With ωB97X-D3(BJ), we obtain for gaseous RhClBr⁺ (triplet, cation of: bromochlororhodium) (remark: a ground state's spin is unsure) a Rh-Cl internuclear distance of 2.109 Å, a Rh-Br internuclear distance of 2.236 Å and a bromine–rhodium–chlorine angle of 93 degrees.
Calculations on the gas-phase protolysis RhCl(CO)2 + (CH3)2NNH2 → Rh(CH3N(CH3)NH)(CO)2 + HCl with ωB97X-D3(BJ) yield a Rh–Cl interatomic distance for the bond that reacts in the first reactant of 2.24 Å, a Mayer bond index for the Rh-Cl bond that reacts in the first reactant of 0.84, a Hirshfeld charge q_Rh in reactant 1 of 0.27 e, a bond distance d(H–N) (reactant 2, reacting bond) of 1.01 Å and a H-N Mayer BO (reacting bond, reactant 2) of 0.99.
Calculations on gaseous RhCl(CO)⁺ (doublet, cation of: carbonylchlororhodium) with ωB97X-D3(BJ) yield a Rh-Cl internuclear distance of 2.172 Å, a Rh-C internuclear distance of 1.886 Å and a carbon–rhodium–chlorine angle of 89 degrees.
With ωB97X-D3(BJ), we obtain for the reactant-side complex in the gas-phase protolytic ligand exchange RhCl(CO)2 + HN(CH3)2 → Rh(N(CH3)2)(CO)2 + HCl (singlet) a r(Rh–Cl) of the scissile bond of 2.33 Å, a rhodium-chlorine bond order from Mayer analysis for the bond that the reaction breaks of 0.70, a r(H–N) of the scissile bond of 1.02 Å, a hydrogen-nitrogen bond order from Mayer analysis for the bond that the reaction breaks of 0.92, a r_Rh–N (bond formed during the reaction) of 2.13 Å and a rhodium-nitrogen bond order from Mayer analysis for the bond that the reaction forms of 0.39.